First-principles data

Task: estimate the DFT-PBEsol result for H4MnP3NS6 (R3, #146).
Answer: volume 16.3 Å³ per atom

Task: estimate the DFT-r2SCAN result for Cu2GeS3 (Imm2) (at 10 GPa).
Answer: volume 16.6 Å³ per atom

Task: estimate the DFT-PBEsol result for Hf4CP (I41md).
Answer: volume 18.3 Å³ per atom

Task: estimate the DFT-PBEsol result for Ti2CoAl5 (P4/mmm, #123).
Answer: volume 14.5 Å³ per atom